| Crystal | Space group | Case | Method | Remark | Result |
|---|---|---|---|---|---|
| Σ35 (513)[11-2] symmetric tilt grain boundary in bcc Mo | - | - | RPBE | the same calculation in r2SCAN missed its lab check | GB energy 2.019 J/m2 |
| Mg2Au | Pnma | relaxed using the r2SCAN functional, b the shortest axis and c the longest | r²SCAN with spin–orbit coupling | - | specific Sharvin conductance, (111) plane 0.670 ×10¹⁵ S/m² |